[PET-MAD-S 1.6 (machine-learned potential)] ordered Zr0.25Ti0.75N (#65), biaxial ε_∥ = -1.6%, (001) plane: energy relative to the unstrained cell = 8.093 meV/atom, mean in-plane stress, positive in tension = -8.020 GPa
[PBE+D3(BJ)] W3TaSe8 (#25), biaxial ε_∥ = +3%, (010) plane: energy relative to the unstrained cell = 24.13 meV/atom, mean in-plane stress, positive in tension = 6.097 GPa
[MACE-MPA-0+D3(BJ) (machine-learned potential)] MoW3TeSe7 (#6), +3% biaxial strain parallel to (001), zero out-of-plane strain: energy relative to the unstrained cell = 25.14 meV/atom, mean in-plane stress, positive in tension = 5.905 GPa
[rigid-ion Morse (force field)] Ti2NiCoO6 (#146), ε_[0001] = +1.5%, uniaxial: energy relative to the unstrained cell = 1.764 meV/atom, uniaxial stress, positive in tension = 3.564 GPa
[r2SCAN+rVV10] CuI (P4/nmm), +2% uniaxial strain along [110], other dimensions held: energy relative to the unstrained cell = 0.669 meV/atom, uniaxial stress, positive in tension = 0.562 GPa
[GGA-PBE] Al4As3PO16 (#82), ε_[001] = -1.5%, uniaxial: energy relative to the unstrained cell = 0.533 meV/atom, uniaxial stress, positive in tension = -0.579 GPa
[GFN1-xTB (tight binding)] ordered Sn0.2Ge0.2Si0.6 (#160), biaxial ε_∥ = +2%, (0001) plane: energy relative to the unstrained cell = 6.609 meV/atom, mean in-plane stress, positive in tension = 2.231 GPa
[PET-OMat-S (machine-learned potential)] NbTa5N6 (#8), ε_[010] = -3%, uniaxial: energy relative to the unstrained cell = 19.18 meV/atom, uniaxial stress, positive in tension = -17.74 GPa
[PET-OMAD-S (machine-learned potential)] InSbPAs (#25), biaxial ε_∥ = -0.75%, (010) plane: energy relative to the unstrained cell = 0.883 meV/atom, mean in-plane stress, positive in tension = -0.927 GPa
[PET-OMat-S (machine-learned potential)] Sb2Te3, 2D sheet, biaxial in-plane strain ε = +1%: energy relative to the unstrained cell = 1.323 meV/atom, mean in-plane stress, positive in tension = 0.635 N/m
[PET-MAD-S 1.6 (machine-learned potential)] karrooite (Ti2MgO5) (#63), +3% biaxial strain parallel to (001), zero out-of-plane strain: energy relative to the unstrained cell = 25.31 meV/atom, mean in-plane stress, positive in tension = 11.12 GPa
[r²SCAN] GaInO3 (#161), biaxial ε_∥ = -0.8%, (11-20) plane: energy relative to the unstrained cell = 1.495 meV/atom, mean in-plane stress, positive in tension = -2.509 GPa
[MACE-MPA-0 (machine-learned potential)] Co6FeMn (#123), ε_[110] = -0.8%, uniaxial: energy relative to the unstrained cell = 0.339 meV/atom, uniaxial stress, positive in tension = -1.256 GPa
[PET-OMat-S (machine-learned potential)] ordered Mg0.5Zn0.5O (#123), biaxial ε_∥ = -1.5%, (100) plane: energy relative to the unstrained cell = 4.631 meV/atom, mean in-plane stress, positive in tension = -5.058 GPa
[SevenNet-0 (machine-learned potential)] CuCoTi2 (#123), biaxial ε_∥ = -2%, (100) plane: energy relative to the unstrained cell = 0.382 meV/atom, mean in-plane stress, positive in tension = -0.083 GPa
[GGA-PBEsol] ordered Mg0.5Zn0.5Te (#156), +1.6% biaxial strain parallel to (0001), zero out-of-plane strain: energy relative to the unstrained cell = 4.314 meV/atom, mean in-plane stress, positive in tension = 1.421 GPa
[WC] In3ScO6 (#146), +3% biaxial strain parallel to (0001), zero out-of-plane strain: energy relative to the unstrained cell = 28.76 meV/atom, mean in-plane stress, positive in tension = 11.24 GPa
[SevenNet-0 (machine-learned potential)] SnZrPb2O6 (#25), ε_[100] = +1.5%, uniaxial: energy relative to the unstrained cell = 1.921 meV/atom, uniaxial stress, positive in tension = 2.761 GPa
[rev-vdW-DF2] Sn2SSe (Pmn21), -2% biaxial strain in the (010) plane: energy relative to the unstrained cell = 6.183 meV/atom, mean in-plane stress, positive in tension = -1.927 GPa
[GGA-PBE] PbSrBa2O (#123), +3.6% biaxial strain parallel to (001), zero out-of-plane strain (remark: doubtful): energy relative to the unstrained cell = 17.84 meV/atom
[GFN1-xTB (tight binding)] AlB3As4 (#215), biaxial ε_∥ = -3%, (001) plane: energy relative to the unstrained cell = 20.14 meV/atom, mean in-plane stress, positive in tension = -7.333 GPa
[rev-vdW-DF2] Ge2Bi2Te5 (R3m), -1% biaxial strain in the (0001) plane: energy relative to the unstrained cell = 1.517 meV/atom, mean in-plane stress, positive in tension = -0.737 GPa
[r²SCAN] matlockite-type BaFI (P4/nmm), -1.5% uniaxial strain along [110]: energy relative to the unstrained cell = 0.921 meV/atom, uniaxial stress, positive in tension = -0.663 GPa
[MACE-MPA-0 (machine-learned potential)] Co8MoNb2Ta (#160), biaxial ε_∥ = -1%, (0001) plane: energy relative to the unstrained cell = 2.862 meV/atom, mean in-plane stress, positive in tension = -3.667 GPa